Calculated properties

We ran GGA-PBEsol on tetragonal GaCo2Y3 in P4/mmm, #123 (-2.25% isotropic strain within the (001) plane) and found that its average DOS within approximately ±0.2 eV of the Fermi level is 0.528 states/eV per atom, its DOS spin polarization near E_F is 8.52 %, its largest local spin magnetic moment μ_spin is 0.678 μ_B, its strain energy per atom is 5.343 meV per atom and its average in-plane stress (tensile positive) is -2.303 GPa.
When rhombohedral V2TaN3 in R32, #155 is calculated with r²SCAN+SOC, the average DOS within approximately ±0.2 eV of the Fermi level is 0.071 states/eV per atom.